Simulation summary

## shorted metal-ferroelectric-metal structure of Pca2_1 Hf₀.₅Zr₀.₅O₂(001) with N-terminated TiN(111) as top and bottom electrodes, 8 cation planes thick, ordered alloy, rock-salt TiN strained to fit the film, abrupt single-domain model, polarization counted from cubic fluorite, with 1/2 O added for each outermost cation at its top interface, polarized toward the top interface
HSE06 band edges on the r2SCAN+rVV10 line-up results
remark: this method missed its lab check; an electrode reconstructed
electron injection barrier at the electrode from which the polarization points away: 2.69 eV
electron Schottky barrier height with polarization pointing toward the interface: 3.10 eV
hole barrier height for polarization directed away from the interface: 3.07 eV
p-type Schottky barrier with polarisation pointing towards the interface: 2.66 eV

## MFM capacitor of P4mm-phase PbZr₀.₅Ti₀.₅O₃ (001) with its O-terminated IrO₂(101) top and bottom electrodes shorted, 11 cation planes thick, ending in (Zr,Ti)O2, ordered alloy, rutile IrO2 strained to fit the film, abrupt single-domain model
PBEsol on r2SCAN+rVV10 geometries results
remark: the same calculation in HSE06 missed its lab check; the electrode is strained by up to 5.9%; an electrode reconstructed
electron injection barrier at the electrode from which the polarization points away: 1.61 eV
electron Schottky barrier height with polarization pointing toward the interface: 0.57 eV
hole barrier height for polarization directed away from the interface: 0.78 eV
p-type Schottky barrier with polarisation pointing towards the interface: 1.83 eV

## a shorted capacitor of polar (Pca21) ZrO2 (001) between Ti-ended TiN(111) electrodes, 8 cation planes thick, rock-salt TiN strained to fit the film, abrupt single-domain model, polarization counted from cubic fluorite, with 1/2 O added for each outermost cation at its top interface, polarized toward the top interface
HSE06 band edges on the r2SCAN+rVV10 line-up results
remark: this method missed its lab check
electron injection barrier at the electrode from which the polarization points away: 1.31 eV
electron Schottky barrier height with polarization pointing toward the interface: 0.78 eV
hole barrier height for polarization directed away from the interface: 4.24 eV
p-type Schottky barrier with polarisation pointing towards the interface: 4.77 eV

## shorted metal-ferroelectric-metal structure of Pca2_1 ZrO₂(001) with Ti-terminated TiC(111) as top and bottom electrodes, 8 cation planes thick, rock-salt TiC strained to fit the film, abrupt single-domain model, polarization counted from cubic fluorite
TASK on r2SCAN+rVV10 geometries results
remark: the same calculation in HSE06 missed its lab check; the film became distorted at an interface
electron injection barrier at the electrode from which the polarization points away: 0.61 eV
electron Schottky barrier height with polarization pointing toward the interface: 0.45 eV
hole barrier height for polarization directed away from the interface: 4.49 eV
p-type Schottky barrier with polarisation pointing towards the interface: 4.66 eV

## a shorted capacitor of wurtzite Al0.67Sc0.33N (0001) between Ti-ended TiN(111) electrodes, 8 cation planes thick, ordered alloy with zigzag chains of the rarer cation, rock-salt TiN strained to fit the film, abrupt single-domain model, with Sc in place of all the outermost cations at its top interface, polarized away from the top interface
LDA on r2SCAN+rVV10 geometries results
remark: the same calculation in HSE06 missed its lab check; the electrode is strained by up to 5.6%; carriers spilled into the film in r2SCAN+rVV10, so barriers and fields reflect a pinned band edge, not the interface
electron injection barrier at the electrode from which the polarization points away: -0.59 eV
electron Schottky barrier height with polarization pointing toward the interface: 1.58 eV
hole barrier height for polarization directed away from the interface: 3.61 eV
p-type Schottky barrier with polarisation pointing towards the interface: 1.44 eV

## short-circuited Pt(111)/Hf₀.₅Zr₀.₅O₂(111)/Pt(111) capacitor with the film in the ferroelectric Pca2_1 phase, 6 cation planes thick, ordered alloy, fcc Pt strained to fit the film, abrupt single-domain model, polarization counted from cubic fluorite, with 1 O removed for each outermost cation at its top interface, polarized away from the top interface
LDA on r2SCAN+rVV10 geometries results
remark: the same calculation in HSE06 missed its lab check
electron injection barrier at the electrode from which the polarization points away: 1.36 eV
electron Schottky barrier height with polarization pointing toward the interface: 2.02 eV
hole barrier height for polarization directed away from the interface: 2.64 eV
p-type Schottky barrier with polarisation pointing towards the interface: 1.98 eV

## zero-bias MIM junction of FE ZrO₂(001) (Pca2_1) with W(110) on both sides, 8 cation planes thick, bcc W strained to fit the film, abrupt single-domain model, polarization counted from cubic fluorite, with 1/2 O added for each outermost cation at its top interface, polarized away from the top interface
PBEsol on r2SCAN+rVV10 geometries results
remark: the same calculation in HSE06 missed its lab check
electron injection barrier at the electrode from which the polarization points away: 1.25 eV
electron Schottky barrier height with polarization pointing toward the interface: 1.63 eV
hole barrier height for polarization directed away from the interface: 2.59 eV
p-type Schottky barrier with polarisation pointing towards the interface: 2.21 eV

## (0001)-oriented wurtzite Ga₀.₆₇Sc₀.₃₃N between shorted (110)-oriented tungsten electrodes, 8 cation planes thick, ordered alloy with zigzag chains of the rarer cation, bcc W strained to fit the film, single domain
PBEsol with a finer k-mesh on r2SCAN+rVV10 geometries results
remark: the same calculation in HSE06 missed its lab check; an interface reacted
electron injection barrier at the electrode from which the polarization points away: 0.92 eV
electron Schottky barrier height with polarization pointing toward the interface: 1.52 eV
hole barrier height for polarization directed away from the interface: 2.12 eV
p-type Schottky barrier with polarisation pointing towards the interface: 1.51 eV

## shorted metal-ferroelectric-metal structure of Pca2_1 Hf₀.₅Zr₀.₅O₂(001) with O-terminated IrO₂(100) as top and bottom electrodes, 8 cation planes thick, ordered alloy, rutile IrO2 strained to fit the film, abrupt single-domain model, polarization counted from cubic fluorite, with 1/2 O removed for each outermost cation at its top interface, polarized toward the top interface
PBEsol with a finer k-mesh on r2SCAN+rVV10 geometries results
remark: the same calculation in HSE06 missed its lab check; an electrode reconstructed; the film became distorted at an interface
electron injection barrier at the electrode from which the polarization points away: 3.13 eV
electron Schottky barrier height with polarization pointing toward the interface: 1.42 eV
hole barrier height for polarization directed away from the interface: 0.90 eV
p-type Schottky barrier with polarisation pointing towards the interface: 2.61 eV

## T-phase (P4mm) BaTiO₃ (001) layer between two grounded Pt (001) contacts, 17 cation planes thick, ending in BaO, at -3% biaxial strain, fcc Pt strained to fit the film, abrupt single-domain model
r2SCAN+rVV10 results
remark: the same calculation in HSE06 missed its lab check
electron injection barrier at the electrode from which the polarization points away: 0.51 eV
electron Schottky barrier height with polarization pointing toward the interface: 0.81 eV
hole barrier height for polarization directed away from the interface: 1.81 eV
p-type Schottky barrier with polarisation pointing towards the interface: 1.50 eV

## a shorted capacitor of wurtzite GaN (0001) between IrO2-ended SrIrO3(001) electrodes, 8 cation planes thick, cubic perovskite SrIrO3 strained to fit the film, single domain
RPBE on r2SCAN+rVV10 geometries results
remark: the same calculation in HSE06 missed its lab check; an electrode reconstructed; an interface reacted; sensitive to spin; in GaN, electron barriers came out too high and hole barriers too low
electron injection barrier at the electrode from which the polarization points away: 1.03 eV
electron Schottky barrier height with polarization pointing toward the interface: 0.86 eV
hole barrier height for polarization directed away from the interface: 0.99 eV
p-type Schottky barrier with polarisation pointing towards the interface: 1.16 eV

## a shorted capacitor of polar (Pca21) Hf0.5Zr0.5O2 (001) between Mo(110) electrodes, 8 cation planes thick, ordered alloy, bcc Mo strained to fit the film, abrupt single-domain model, polarization counted from cubic fluorite, with V in place of all the outermost cations and 1/2 O added for each outermost cation at its top interface, polarized away from the top interface
PBEsol on r2SCAN+rVV10 geometries results
remark: the same calculation in HSE06 missed its lab check; sensitive to spin
electron injection barrier at the electrode from which the polarization points away: 1.90 eV
electron Schottky barrier height with polarization pointing toward the interface: 1.22 eV
hole barrier height for polarization directed away from the interface: 2.16 eV
p-type Schottky barrier with polarisation pointing towards the interface: 2.84 eV

## a shorted capacitor of wurtzite Ga0.67Sc0.33N (0001) between C-ended TiC(111) electrodes, 8 cation planes thick, ordered alloy with zigzag chains of the rarer cation, rock-salt TiC strained to fit the film, single domain
PBEsol with a finer k-mesh on r2SCAN+rVV10 geometries results
remark: the same calculation in HSE06 missed its lab check; the electrode is strained by up to 6.3%; an electrode reconstructed; an interface reacted
electron injection barrier at the electrode from which the polarization points away: 1.23 eV
electron Schottky barrier height with polarization pointing toward the interface: 1.36 eV
hole barrier height for polarization directed away from the interface: 1.82 eV
p-type Schottky barrier with polarisation pointing towards the interface: 1.69 eV

## short-circuited CoSi₂(001)/Hf₀.₅Zr₀.₅O₂(001)/CoSi₂(001) capacitor with a ferroelectric Pca2_1 film and Si-terminated electrodes, 8 cation planes thick, ordered alloy, fluorite-type CoSi2 strained to fit the film, abrupt single-domain model, polarization counted from cubic fluorite, with 1 O added for each outermost cation at its top interface, polarized toward the top interface
RPBE on r2SCAN+rVV10 geometries results
remark: the same calculation in HSE06 missed its lab check; the electrode is strained by up to 5.1%; an electrode reconstructed
electron injection barrier at the electrode from which the polarization points away: 1.30 eV
electron Schottky barrier height with polarization pointing toward the interface: 1.02 eV
hole barrier height for polarization directed away from the interface: 2.83 eV
p-type Schottky barrier with polarisation pointing towards the interface: 3.12 eV

## short-circuited Ru(0001)/wurtzite Zn₀.₆₇Mg₀.₃₃O(0001)/Ru(0001) capacitor, 8 cation planes thick, ordered alloy with zigzag chains of the rarer cation, hcp Ru strained to fit the film, abrupt single-domain model
LDA on r2SCAN+rVV10 geometries results
remark: the same calculation in HSE06 missed its lab check; a band edge is near the Fermi level in r2SCAN+rVV10, so carriers may spill into the film
electron injection barrier at the electrode from which the polarization points away: -0.47 eV
electron Schottky barrier height with polarization pointing toward the interface: 0.48 eV
hole barrier height for polarization directed away from the interface: 2.12 eV
p-type Schottky barrier with polarisation pointing towards the interface: 1.16 eV

## hexagonal wurtzite Ga₀.₆₇Sc₀.₃₃N(0001) slab between the Rh-terminated (001) surfaces of two RhAl electrodes shorted together, 8 cation planes thick, ordered alloy with zigzag chains of the rarer cation, CsCl-type RhAl strained to fit the film, abrupt single-domain model
PBEsol on r2SCAN+rVV10 geometries results
remark: the same calculation in HSE06 missed its lab check
electron injection barrier at the electrode from which the polarization points away: 1.94 eV
electron Schottky barrier height with polarization pointing toward the interface: 1.49 eV
hole barrier height for polarization directed away from the interface: 1.08 eV
p-type Schottky barrier with polarisation pointing towards the interface: 1.54 eV

## (0001)-oriented wurtzite Al₀.₆₇Sc₀.₃₃N between shorted (110)-oriented molybdenum electrodes, 8 cation planes thick, ordered alloy with zigzag chains of the rarer cation, bcc Mo strained to fit the film, abrupt single-domain model, with 1/3 N removed for each outermost cation at its top interface, polarized toward the top interface
RPBE on r2SCAN+rVV10 geometries results
remark: the same calculation in HSE06 missed its lab check
electron injection barrier at the electrode from which the polarization points away: 0.94 eV
electron Schottky barrier height with polarization pointing toward the interface: 0.90 eV
hole barrier height for polarization directed away from the interface: 2.03 eV
p-type Schottky barrier with polarisation pointing towards the interface: 2.07 eV

## shorted metal-ferroelectric-metal structure of Pca2_1 Hf₀.₅Zr₀.₅O₂(001) with O-terminated RuO₂(100) as top and bottom electrodes, 8 cation planes thick, ordered alloy, rutile RuO2 strained to fit the film, abrupt single-domain model, polarization counted from cubic fluorite, with 1/2 N added for each outermost cation at its top interface, polarized toward the top interface
LDA on r2SCAN+rVV10 geometries results
remark: the same calculation in HSE06 missed its lab check; sensitive to spin
electron injection barrier at the electrode from which the polarization points away: 3.16 eV
electron Schottky barrier height with polarization pointing toward the interface: 2.85 eV
hole barrier height for polarization directed away from the interface: 0.89 eV
p-type Schottky barrier with polarisation pointing towards the interface: 1.19 eV

## a shorted capacitor of polar (Pca21) ZrO2 (001) between Mo(110) electrodes, 8 cation planes thick, bcc Mo strained to fit the film, abrupt single-domain model, polarization counted from cubic fluorite, with 1/2 O removed and 1/2 F added for each outermost cation at its top interface, polarized away from the top interface
PBEsol with a finer k-mesh on r2SCAN+rVV10 geometries results
remark: the same calculation in HSE06 missed its lab check
electron injection barrier at the electrode from which the polarization points away: 1.18 eV
electron Schottky barrier height with polarization pointing toward the interface: 1.22 eV
hole barrier height for polarization directed away from the interface: 2.67 eV
p-type Schottky barrier with polarisation pointing towards the interface: 2.63 eV

## shorted metal-ferroelectric-metal structure of Pca2_1 Hf₀.₅Zr₀.₅O₂(001) with Zr-terminated ZrB₂(0001) as top and bottom electrodes, 8 cation planes thick, ordered alloy, AlB2-type ZrB2 strained to fit the film, abrupt single-domain model, polarization counted from cubic fluorite
PBEsol with a finer k-mesh on r2SCAN+rVV10 geometries results
remark: the same calculation in HSE06 missed its lab check; the film became distorted at an interface
electron injection barrier at the electrode from which the polarization points away: 0.88 eV
electron Schottky barrier height with polarization pointing toward the interface: 0.25 eV

## T-phase (P4mm) PbTiO₃ (001) layer between two grounded Fe (001) contacts, 17 cation planes thick, ending in TiO2, bcc Fe strained to fit the film, abrupt single-domain model
r2SCAN+rVV10 results
remark: the same calculation in HSE06 missed its lab check; carriers spilled into the film in r2SCAN+rVV10, so barriers and fields reflect a pinned band edge, not the interface; electrons in the film probably pin an interface's barrier
electron injection barrier at the electrode from which the polarization points away: 0.17 eV
electron Schottky barrier height with polarization pointing toward the interface: -0.25 eV
hole barrier height for polarization directed away from the interface: 1.84 eV
p-type Schottky barrier with polarisation pointing towards the interface: 2.25 eV

## zero-bias MIM junction of FE ZrO₂(111) (Pca2_1) with Ru(0001) on both sides, 6 cation planes thick, hcp Ru strained to fit the film, abrupt single-domain model, polarization counted from cubic fluorite, with 1/2 O added and 1/2 H added for each outermost cation at its top interface, polarized away from the top interface
HSE06 band edges on the r2SCAN+rVV10 line-up results
remark: this method missed its lab check
electron injection barrier at the electrode from which the polarization points away: 2.39 eV
electron Schottky barrier height with polarization pointing toward the interface: 2.32 eV
hole barrier height for polarization directed away from the interface: 3.13 eV
p-type Schottky barrier with polarisation pointing towards the interface: 3.21 eV

## polar Pca2_1 ZrO₂(001) slab between two CoAl(110) electrodes held at the same potential, 8 cation planes thick, CsCl-type CoAl strained to fit the film, abrupt single-domain model, polarization counted from cubic fluorite
PBEsol on r2SCAN+rVV10 geometries results
remark: the same calculation in HSE06 missed its lab check; the electrode is strained by up to 6.5%; sensitive to spin
electron injection barrier at the electrode from which the polarization points away: 0.91 eV
electron Schottky barrier height with polarization pointing toward the interface: 1.96 eV
p-type Schottky barrier with polarisation pointing towards the interface: 1.89 eV

## WZ Al₀.₈₆Sc₀.₁₄N(0001) between N-terminated WN(0001) plates with no voltage across them, 8 cation planes thick, ordered alloy with zigzag chains of the rarer cation, NiAs-type WN strained to fit the film, abrupt single-domain model
TASK on r2SCAN+rVV10 geometries results
remark: the same calculation in HSE06 missed its lab check; an electrode reconstructed
electron injection barrier at the electrode from which the polarization points away: 3.58 eV
electron Schottky barrier height with polarization pointing toward the interface: 3.96 eV
hole barrier height for polarization directed away from the interface: 0.99 eV
p-type Schottky barrier with polarisation pointing towards the interface: 0.61 eV

## a shorted capacitor of polar (Pca21) HfO2 (001) between Ti-ended TiC(111) electrodes, 8 cation planes thick, rock-salt TiC strained to fit the film, abrupt single-domain model, polarization counted from cubic fluorite
HSE06 band edges on the r2SCAN+rVV10 line-up results
remark: this method missed its lab check; the film became distorted at an interface
electron injection barrier at the electrode from which the polarization points away: 1.50 eV
electron Schottky barrier height with polarization pointing toward the interface: 0.97 eV
hole barrier height for polarization directed away from the interface: 4.60 eV
p-type Schottky barrier with polarisation pointing towards the interface: 5.13 eV

## a shorted capacitor of wurtzite AlN (0001) between TaC(110) electrodes, 8 cation planes thick, rock-salt TaC strained to fit the film, abrupt single-domain model
RPBE on r2SCAN+rVV10 geometries results
remark: the same calculation in HSE06 missed its lab check; an electrode reconstructed
electron injection barrier at the electrode from which the polarization points away: 2.30 eV
electron Schottky barrier height with polarization pointing toward the interface: 2.22 eV
hole barrier height for polarization directed away from the interface: 2.04 eV
p-type Schottky barrier with polarisation pointing towards the interface: 2.12 eV

## a shorted capacitor of monoclinic (P21/c) HfO2 (001) between RuAl(110) electrodes, 8 cation planes thick, clamped to the polar phase's lattice, twofold axis a along the polar phase's long axis, CsCl-type RuAl strained to fit the film, abrupt single-domain model
spin-polarized r2SCAN+rVV10 on geometries relaxed without spin results
remark: the same calculation in HSE06 missed its lab check
average electron Schottky barrier of the top and bottom interfaces: 1.55 eV
valence band offset to the electrode Fermi level, averaged over both interfaces: 3.08 eV

## Pd(001) top electrode / P4mm BaTiO₃(001) / SrO-terminated SrRuO₃(001) bottom electrode stack under short-circuit conditions, 17 cation planes thick, ending in TiO2, cubic perovskite SrRuO3 and fcc Pd strained to fit the film, abrupt single-domain model, polarized away from the top interface
r2SCAN+rVV10 results
remark: the same calculation in HSE06 missed its lab check; sensitive to spin; a band edge is near the Fermi level in r2SCAN+rVV10, so carriers may spill into the film
electron injection barrier at the electrode from which the polarization points away: 0.50 eV
electron Schottky barrier height with polarization pointing toward the interface: 0.16 eV
hole barrier height for polarization directed away from the interface: 1.71 eV
p-type Schottky barrier with polarisation pointing towards the interface: 2.06 eV

## a shorted capacitor of tetragonal (P4mm) BaTiO3 (001) on SrO-ended SrRuO3(001) and under Ag(001), 17 cation planes thick, ending in TiO2, cubic perovskite SrRuO3 and fcc Ag strained to fit the film, abrupt single-domain model, polarized away from the top interface
HSE06 band edges on the r2SCAN+rVV10 line-up results
remark: this method missed its lab check; sensitive to spin; carriers spilled into the film in r2SCAN+rVV10, so barriers and fields reflect a pinned band edge, not the interface
electron injection barrier at the electrode from which the polarization points away: 0.35 eV
electron Schottky barrier height with polarization pointing toward the interface: 0.52 eV
hole barrier height for polarization directed away from the interface: 2.99 eV
p-type Schottky barrier with polarisation pointing towards the interface: 2.81 eV

## T-phase (P4mm) KNbO₃ (001) layer between two grounded Ag (001) contacts, 17 cation planes thick, ending in NbO2, fcc Ag strained to fit the film, started as one domain, polarity named as it started
LDA on r2SCAN+rVV10 geometries results
remark: the same calculation in HSE06 missed its lab check; the film split into two opposed domains, so its polarization and field are only means; sensitive to the k-mesh; carriers spilled into the film in r2SCAN+rVV10, so barriers and fields reflect a pinned band edge, not the interface; rough, as the potential in the film isn't linear
electron injection barrier at the electrode from which the polarization points away: -0.51 eV
electron Schottky barrier height with polarization pointing toward the interface: -0.46 eV
hole barrier height for polarization directed away from the interface: 1.99 eV
p-type Schottky barrier with polarisation pointing towards the interface: 1.95 eV

## zero-bias MIM junction of FE HfO₂(001) (Pca2_1) with Mo(110) on both sides, 8 cation planes thick, bcc Mo strained to fit the film, abrupt single-domain model, polarization counted from cubic fluorite, with 1/2 N added for each outermost cation at its top interface, polarized toward the top interface
r2SCAN+rVV10 results
remark: the same calculation in HSE06 missed its lab check
electron injection barrier at the electrode from which the polarization points away: 1.89 eV
electron Schottky barrier height with polarization pointing toward the interface: 1.84 eV
hole barrier height for polarization directed away from the interface: 3.06 eV
p-type Schottky barrier with polarisation pointing towards the interface: 3.11 eV

## zero-bias MIM junction of FE ZrO₂(001) (Pca2_1) with Zr(0001) on both sides, 8 cation planes thick, hcp Zr strained to fit the film, abrupt single-domain model, polarization counted from cubic fluorite
r2SCAN+rVV10 results
remark: the same calculation in HSE06 missed its lab check; the electrode is strained by up to 6.2%; an electrode reconstructed
electron injection barrier at the electrode from which the polarization points away: 0.71 eV
electron Schottky barrier height with polarization pointing toward the interface: 0.55 eV